DFT results

Calculations on a neutral gallium-on-indium antisite defect (Ga_In) (site 2 of 2) in monoclinic ordered Sc0.375In0.375Ga0.25N (#12) (48 atoms/cell) with DFT-r2SCAN yield a mean outward shift of the defect site's first shell of neighbours of -0.118 Å and a largest shift of a host atom of 0.357 Å.
Calculations on a neutral missing arsenic atom (V_As) (site 3 of 5) in orthorhombic Al5As5GaP (#25) (24 atoms/cell) with DFT-r2SCAN yield a mean outward shift of the defect site's first shell of neighbours of -0.150 Å and a largest shift of a host atom of 0.874 Å.
Calculations on a neutral aluminum-on-nickel antisite defect (Al_Ni) in tetragonal Al4MoNbNi2 (#115) (32 atoms/cell) with DFT-r2SCAN yield a mean outward shift of the defect site's first shell of neighbours of 0.047 Å and a largest shift of a host atom of 0.091 Å.
With DFT-r2SCAN, we obtain for a neutral Sn vacancy (next to 4 Si) in Sn2Ge3Si7 (Cm) (36-atom cell) a mean outward shift of the defect site's first shell of neighbours of -0.374 Å and a largest shift of a host atom of 0.673 Å.
With DFT-r2SCAN, we obtain for a neutral tungsten-on-tantalum antisite defect (W_Ta) (next to 9 Ta and 5 W) in tetragonal Ta4W3 (#139) (35 atoms/cell) a mean outward shift of the defect site's first shell of neighbours of -0.014 Å and a largest shift of a host atom of 0.030 Å.
Calculations on a neutral missing arsenic atom (V_As) (next to 2 Ga and 2 In) in orthorhombic ordered In0.375Ga0.625P0.625As0.375 (#25) (32 atoms/cell) with DFT-r2SCAN yield a mean outward shift of the defect site's first shell of neighbours of -0.183 Å and a largest shift of a host atom of 1.173 Å.
With DFT-r2SCAN, we obtain for a neutral missing oxygen atom (V_O) (next to 2 Ir and 1 Ru) in orthorhombic IrO4Ru (#65) (24 atoms/cell) a mean outward shift of the defect site's first shell of neighbours of -0.091 Å and a largest shift of a host atom of 0.098 Å.
Calculations on a neutral sulfur-on-selenium antisite defect (S_Se) in tetragonal ordered CdS0.5Se0.5 (#115) (32 atoms/cell) with DFT-HSE06 yield a mean outward shift of the defect site's first shell of neighbours of -0.082 Å and a largest shift of a host atom of 0.087 Å.
With DFT-r2SCAN, we obtain for a neutral missing gallium atom (V_Ga) (next to 4 P) in triclinic Al2Ga2NP3 (#1) (32 atoms/cell) a mean outward shift of the defect site's first shell of neighbours of -0.247 Å and a largest shift of a host atom of 0.368 Å.
Calculations on a neutral Rh vacancy in Mg4RhGa (I4/mcm) (24-atom cell) with DFT-r2SCAN yield a mean outward shift of the defect site's first shell of neighbours of 0.037 Å and a largest shift of a host atom of 0.048 Å.
With DFT-r2SCAN, we obtain for a neutral missing indium atom (V_In) (site 3 of 3) in trigonal AsIn6N5 (#157) (36 atoms/cell) a mean outward shift of the defect site's first shell of neighbours of -0.296 Å and a largest shift of a host atom of 2.182 Å.
Calculations on a neutral Cs vacancy (site 1 of 2) in Cs3As2Cl9 (P-3m1) (28-atom cell) with DFT-r2SCAN yield a mean outward shift of the defect site's first shell of neighbours of -0.029 Å and a largest shift of a host atom of 0.128 Å.
With DFT-r2SCAN, we obtain for a neutral Hf vacancy in Hf2Ti2C3N (R-3m) (32-atom cell) a mean outward shift of the defect site's first shell of neighbours of 0.075 Å and a largest shift of a host atom of 0.085 Å.
With DFT-r2SCAN, we obtain for a neutral Cd-on-Zn antisite (site 5 of 5) in CdHgZn5Te7 (R3m) (42-atom cell) a mean outward shift of the defect site's first shell of neighbours of 0.143 Å and a largest shift of a host atom of 0.185 Å.
With DFT-r2SCAN, we obtain for a neutral missing molybdenum atom (Va_Mo) (next to 5 Mo and 3 V) in rhombohedral Mo6V (#166) (28 atoms/cell) a mean outward shift of the defect site's first shell of neighbours of -0.021 Å and a largest shift of a host atom of 0.033 Å.
With DFT-r2SCAN, we obtain for a neutral missing strontium atom (V_Sr) in rhombohedral ordered Ba0.5Sr0.5Te (#160) (28 atoms/cell) a mean outward shift of the defect site's first shell of neighbours of 0.089 Å and a largest shift of a host atom of 0.170 Å.
With DFT-r2SCAN, we obtain for a neutral missing zirconium atom (V_Zr) in tetragonal ordered Hf0.5Zr0.5O2 (#88) (24 atoms/cell) a mean outward shift of the defect site's first shell of neighbours of 0.031 Å and a largest shift of a host atom of 0.238 Å.
Calculations on a neutral Rh-on-Ga antisite in RhPdZnGa (P4mm) (32-atom cell) with DFT-r2SCAN yield a mean outward shift of the defect site's first shell of neighbours of 0.005 Å and a largest shift of a host atom of 0.129 Å.
Calculations on a neutral tellurium-on-tin antisite defect (Te_Sn) in monoclinic AgCuSnTe3 (#11) (24 atoms/cell) with DFT-r2SCAN yield a mean outward shift of the defect site's first shell of neighbours of -0.020 Å and a largest shift of a host atom of 0.239 Å.
Calculations on a neutral Te vacancy (site 5 of 6) in HgZnTe2 (P1) (24-atom cell) with DFT-HSE06 yield a mean outward shift of the defect site's first shell of neighbours of -0.293 Å and a largest shift of a host atom of 2.713 Å.
With DFT-PBEsol, we obtain for a neutral germanium-on-silicon antisite defect (Ge_Si) (site 2 of 4) in monoclinic Ge3Si2Sn (#6) (24 atoms/cell) a mean outward shift of the defect site's first shell of neighbours of 0.037 Å and a largest shift of a host atom of 0.044 Å.
With DFT-r2SCAN, we obtain for a neutral missing nitrogen atom (Va_N) (next to 1 Cr, 3 Ti and 2 V) in monoclinic CrN6Ti4V (#12) (24 atoms/cell) a mean outward shift of the defect site's first shell of neighbours of 0.047 Å and a largest shift of a host atom of 0.086 Å.
With DFT-HSE06, we obtain for a neutral missing manganese atom (V_Mn) in monoclinic Mn2O3Ra (#12) (36 atoms/cell) a mean outward shift of the defect site's first shell of neighbours of 0.305 Å and a largest shift of a host atom of 0.323 Å.
With DFT-PBEsol, we obtain for a neutral platinum-on-magnesium antisite defect (Pt_Mg) (site 1 of 2) in tetragonal GeMg3Pt12 (#123) (32 atoms/cell) a mean outward shift of the defect site's first shell of neighbours of -0.002 Å and a largest shift of a host atom of 0.035 Å.